First-principles data

formula  case  theory  remark  result
CH2F2 adsorbed at the fluorinated (-111) face of monoclinic HfO2, 18.3 F per square nanometre  molecularly adsorbed at 0.76 per nm²  ωB97M-V//r2SCAN+rVV10  not checked against measurements; the surface is metastable, as it has a lower form  adsorption energy (negative if bound) -0.54 eV
SiO2(101) (α-cristobalite, 4.9 single silanols/nm²)  band of the symmetric Si-C stretch of CH3 bonded to Si (mixed with the Si-N stretch of N bonded to two C and Si; one mode per cell) at the reacting site after the step O-H* + SiMe2(NMe2)2 → O-SiMe2(NMe2)* + HNMe2, 1.6 nm² per periodic cell  rev-vdW-DF2  such values missed their lab check in r2SCAN+rVV10; the product may have lower forms; less sure, as it couples to atoms that were held  harmonic wavenumber 565 cm-1
clean TiN(100) versus NH2/NH-terminated amorphous Si3N4 (4.3 and 4.3 nm⁻², respectively)  initial uptake of RuO4 after the inhibitor trimethoxy(phenyl)silane (100 Pa; a full layer wherever it stays), precursor pressure of 10 Pa  transition-state theory on rev-vdW-DF2//r2SCAN+rVV10 (no better than guessing on published processes)  this method missed its lab check on sticking probabilities; first steps on ideal surfaces, not a film's selectivity; one patch of a glass that a learned potential made; the limits are for a further step that takes 1 s or no time; the slab has a lower form; this approach missed its lab check on selectivity; uptake on TiN(100) may be too high  lower limit of log10 of the uptake rate on TiN(100) over that on Si3N4 (350 °C) 7.8; upper limit of log10 of the uptake rate on TiN(100) over that on Si3N4 (350 °C) 10.1
the aqueous conversion of [Co(SO4)(OH)(H2O)4]⁻ (octahedral, quartet, ligand bound by 1 sulfuryl O) to [Co(SO4)(OH)(H2O)2]⁻ (tetrahedral, quartet, ligand bound by 1 sulfuryl O)  balanced by liquid water; ligand, in any protonation state: sulfate  LC-ωPBE-D3(BJ)/SMD//B3LYP-D4 with no outer waters  not checked against measurements  standard Gibbs energy change at 25 °C -6.9 kJ/mol
bare Cu(111)  ordered monolayer of the carboxylic acid C7H5F9O2 (R-COOH → RCOO* + ½ H2, R = 1H,1H,2H,2H-perfluorohexyl), 2.6 molecules per nm², 1 per cell  r2SCAN+rVV10 on rev-vdW-DF2 geometries  this kind of calculation missed its lab check; such changes were mostly too negative  change in work function on coating -0.28 eV
reaction InCl3(NH3)(g) + e⁻ → InCl3⁻(g) + NH3⁺(g) + e⁻  -  ωB97M-V//ωB97X-D3(BJ)  not checked against measurements  thermochemical threshold energy at 0 K 8.93 eV
amorphous In-Ga-Zn oxide (In:Ga:Zn = 1:3:6)  O atom (bonded to 1 In and 3 Zn; 3.09 Å from the defect) at an O vacancy holding one H (charge +1; as H on metal; the missing O was bonded to 1 Ga and 3 Zn; nearest metals Zn at 1.7 Å, Zn at 1.9 Å, Zn at 2.2 Å, Ga at 2.9 Å and Zn at 2.9 Å)  LAK on r2SCAN geometries  such values missed their lab check; a learned potential made the glass; the sign means little, as η is near 1  quadrupole coupling C_Q of ¹⁷O -1.72 MHz
α-Al2O3(0001) following HF adsorption on the bare surface to θ = 0.7 nm⁻²  1.37 nm² slab cell  r2SCAN+rVV10  from a provisional projection  mean ICOHP of the intact back bonds to O before the modification (surface Al bonded to 1 F of the added atoms) -6.94 eV; mean ICOHP of the intact back bonds to O after the modification (surface Al bonded to 1 F of the added atoms) -5.68 eV